Calculations on a freestanding (111)-oriented monoclinic HfO₂ (P21/c) thin film with a thickness of 4 cation layers (clean surface) with r2SCAN+rVV10 (remark: this method missed its lab check) yield a change from the bulk in the spacing between cation layers 1 and 2 (counted from the surface, mean of both faces) of -0.2 % and a change from the bulk in the spacing between cation layers 2 and 3 (counted from the surface, mean of both faces) of 0.3 %.
Calculations on a slab model of the orthorhombic Pbcn Hf₀.₅Zr₀.₅O₂ (111) surface (free-standing, 5 cation layers) (clean film at a biaxial strain of +1.5%, Hf planes alternating with Zr planes, indexed to a 4.9 × 5.7 × 5.2 Å bulk cell) with r2SCAN+rVV10 (remark: this method missed its lab check) yield a change from the bulk in the spacing between cation layers 1 and 2 (counted from the face with the higher vacuum level) of 0.1 %, a change from the bulk in the spacing between cation layers 2 and 3 (counted from the face with the higher vacuum level) of 0.4 %, a change from the bulk in the spacing between cation layers 3 and 4 (counted from the face with the higher vacuum level) of 0.2 % and a change from the bulk in the spacing between cation layers 4 and 5 (counted from the face with the higher vacuum level) of 0.1 %.
With r2SCAN+rVV10, we obtain for a freestanding (1̄11)-oriented monoclinic ZrO₂ (P21/c) thin film with a thickness of 4 cation layers (clean surface) (remark: this method missed its lab check) a change from the bulk in the spacing between cation layers 1 and 2 (counted from the surface, mean of both faces) of 0.6 % and a change from the bulk in the spacing between cation layers 2 and 3 (counted from the surface, mean of both faces) of 0.3 %.
With r2SCAN+rVV10, we obtain for a free-standing (100) film of 6 cation layers cut from rutile (P42/mnm) TiO2 (2×2 cell, with 3 HF taken up on each face per 54 Å² cell) (remark: not checked against measurements) a change from the bulk in the spacing between cation layers 1 and 2 (counted from the surface, mean of both faces) of 0.2 %, a change from the bulk in the spacing between cation layers 2 and 3 (counted from the surface, mean of both faces) of 0.9 % and a change from the bulk in the spacing between cation layers 3 and 4 (counted from the surface, mean of both faces) of 0.0 %.